formula & symmetry & system & theory & remark & result \\
\hline
Mo(110) with half a monolayer of O adsorbed at three-fold hollows in a (2×1) pattern & - & C atom (bonded to 2 F and C, and to Mo of the surface; one of 2 alike) of intact adsorbed hexafluorobutadiene, adsorbate coverage of 0.89 per nm² & RPBE ΔSCF on r²SCAN+rVV10 geometries & not checked against measurements; a bond of the surface opens & work-function-corrected C 1s BE shift (adsorbate-free surface Φ added) relative to C bonded to 2 F and C in gas-phase C$_{4}$F$_{6}$ -3.25 eV \\
Si(110), with one H on each top Si atom & - & C atom (in C3H9Si; bonded to 3 H and Si; one of 3 alike) of the adsorbed product of the step Si-H* + SiMe3(NMe2) → Si-SiMe3* + HNMe2, coverage 0.80 per nm² & r²SCAN ΔSCF on r²SCAN+rVV10 geometries & its lab check passed, but had no case like this; the product may have lower forms & C 1s binding energy (referenced to the vacuum level of the adsorbate-free surface, calibrated to one measured line) 288.70 eV \\
the gas-phase dissociation ReO2F3⁻ → ReOF3⁻ + O & - & - & ωB97M-V//ωB97X-D3(BJ) & not checked against measurements; far from the other functionals & reaction energy for dissociation at 0 K 5.59 eV \\
splitting of the silicon model compound Si(SiH$_{3}$)$_{2}$(OH)-SiH$_{3}$ at the Si-Si bond by NH$_{3}$ in water & - & 3 additional explicit water molecules, 1 M etchant, direct pathway without adduct formation & ωB97M-V/SMD//B3LYP-D4 & this method missed its lab check & effective activation Gibbs energy at 25 °C (maximum rise above the lowest preceding minimum, reactants included) 117.5 kJ mol⁻¹; log10 of the per-bond transition state theory rate in s⁻¹ at 25 °C in 1 M etchant -7.8; log10 of the dilute-limit bimolecular TST rate constant per bond in M⁻¹ s⁻¹ at 25 °C -7.8 \\
gas-phase dissociation CoCl(tmeda) → Co(tmeda) + Cl & - & tmeda: tetramethylethylenediamine & r²SCAN-D4//ωB97X-D3(BJ) & not checked against measurements; a ground state's spin is unsure & bond dissociation energy at 0 K 5.12 eV \\
amorphous InGaZnO$_{4}$ cooled from the melt at 3 K/ps & - & H atom (of a hydroxyl; nearest O at 1.018 and 1.67 Å; its O has Ga at 1.93 Å (which has 4 O), In at 2.25 Å (5 O), Zn at 2.27 Å (4 O)) at interstitial H (charge -1; as a hydroxyl; nearest metals Zn at 2.4 Å, Ga at 2.5 Å, In at 2.6 Å, In at 2.7 Å and Zn at 3.0 Å) & LAK on r²SCAN geometries & such values missed their lab check, which had only other elements; a learned potential made the glass; it may ionize in a larger cell; metals trap two of the electrons, and in HSE06 such forms are almost never as stable as charge +1; includes a lasting rearrangement of the glass & ²H quadrupole coupling constant C_Q 0.157 MHz; EFG asymmetry parameter η 0.06 \\
Si substituting for Al at the Σ5 (210)[001] symmetric tilt grain boundary in NiAl with the CsCl structure & - & Al-site substitution, d = 1.9 Å from the GB plane, GB area per solute 0.73 nm² & r2SCAN & not checked against measurements & energy change on moving the solute from a substitutional site in bulk NiAl to the segregation site 0.03 eV \\
L12 Ir$_{3}$Sc & #221 & (001) single crystal, transport along [100], fully diffuse surface scattering (p = 0) & r²SCAN + a Boltzmann size-effect model & not checked against measurements; its bulk resistivity comes from a calculation that missed its lab check & ρ(295 K) of a square wire, w = h = 5 nm 36.1 μΩ cm; ρ(295 K) of a square wire, w = h = 10 nm 28.6 μΩ cm; ρ(295 K) of a square wire, w = h = 20 nm 24.8 μΩ cm \\
NH$_{2}$/NH-terminated β-Si$_{3}$N$_{4}$(0001) with 6.0 NH$_{2}$ nm⁻² and 6.0 NH nm⁻² & - & surface N atom (bonded to 2 H, and to F of the adsorbate; donating an H bond to F, donating an H bond to N; 1.6 Å above the adsorbate-free surface's top heavy atom) beside reacted F2 (split into FH2N (with NH2 from the slab, with no bond to the surface) and F (on Si)), adsorbate coverage of 0.67 per nm² & r²SCAN ΔSCF on r²SCAN+rVV10 geometries & its lab check passed, but had no case like this; other products may be lower; less sure, as electrons probably drifted into a level that the hole pulls down & N 1s binding energy (referenced to the vacuum level of the adsorbate-free surface, calibrated to one measured line) 405.20 eV; XPS chemical shift of N 1s from the substrate component 4.78 eV; ΔBE_final(N 1s) vs. substrate peak 1.53 eV \\
rutile tin dioxide & - & Ti incorporated on the Sn sublattice (Ti$_{Sn}$), charge state 0 & r2SCAN & - & mean Bader charge per atom for 6 O atoms lying 2.0 Å from the defect center -1.25 e; mean Bader charge per atom for 2 Sn atoms lying 3.2 Å from the defect center 2.57 e; mean Bader charge per atom for 4 O atoms lying 3.6 Å from the defect center -1.28 e; mean Bader charge per atom for 3 Sn atoms lying 3.7 Å from the defect center 2.57 e; mean Bader charge per atom for 4 O atoms lying 3.8 Å from the defect center -1.28 e \\
the gas-phase reaction YCl2(NEt2) → YCl2 + NEt2 & - & - & r²SCAN-D4//PBE0-D3(BJ) & not checked against measurements & bond strength as the dissociation enthalpy at T = 298 K 349.7 kJ mol⁻¹ \\
amorphous SiO2 & - & one Xe atom, at one cell's lowest site, centred 3.06 Å from the nearest atom of the undisturbed glass, closest contact Xe to O 3.18 Å & PBE0-D3(BJ) on r²SCAN+rVV10 geometries & not checked against measurements; a learned potential made the glass & E(host + dissolved gas) − E(host) − E(free gas) -0.19 eV \\
CO(ads) layer on TaN(10$\bar{1}$1) (ε phase, N-term.) & - & cell cross-section 1.12 nm^2 & rev-vdW-DF2 & - & work function Φ at 7.1 nm⁻² 5.49 eV; mean Bader partial charge summed over each adsorbate, at 7.1 adsorbates per square nanometer -0.37 e; work function Φ at 8.9 nm⁻² 5.73 eV; mean Bader partial charge summed over each adsorbate, at 8.9 adsorbates per square nanometer -0.34 e; work function Φ at 10.7 nm⁻² 5.87 eV; mean Bader partial charge summed over each adsorbate, at 10.7 adsorbates per square nanometer -0.32 e \\
the aqueous cleavage of the Si-O bond of Si(OH)-O at a corner of the prism Si6O9, on the edge between its two triangles, whose other corners bear H (a cluster model of SiO2) by H3PO4 & - & 3 further explicit waters, etchant at 1 mol/L, associative path & ωB97M-V/SMD//B3LYP-D4 & this method missed its lab check & effective activation Gibbs energy at 25 °C (maximum rise above the lowest preceding minimum, reactants included) 86.8 kJ mol⁻¹; log10 of the per-bond transition state theory rate in s⁻¹ at 25 °C in 1 M etchant -2.4; log10 of the dilute-limit bimolecular TST rate constant per bond in M⁻¹ s⁻¹ at 25 °C -2.4 \\
the gas-phase ion-pair formation e⁻ + SnF(OH) → SnF⁺ + OH⁻ + e⁻ & - & - & ωB97M-V//ωB97X-D3(BJ) & not checked against measurements & E$_{th}$ (thermochemical, 0 K) 9.63 eV \\
the gas-phase dissociation Mg(NCO)2⁻ → Mg(NCO)⁻ + NCO & - & - & ωB97M-V//ωB97X-D3(BJ) & not checked against measurements & reaction energy for dissociation at 0 K 4.23 eV \\